Simulation summary

low-density a-InGaZnO₄ model with ρ = 5.24 g·cm⁻³, Zn atom (bonded to 3 O; to 4 O without the defect; 3.09 Å from the defect) at an O vacancy (charge +2; the missing O was bonded to 1 In, 1 Ga and 1 Zn; nearest metals In at 1.8 Å, Zn at 2.1 Å, Ga at 2.5 Å, Zn at 2.8 Å and Zn at 3.1 Å) by HSE06 on r2SCAN geometries (remark: such values missed their lab check; a learned potential made the glass; includes a lasting rearrangement of the glass) -> zinc-67 quadrupolar coupling C_Q 48.3 MHz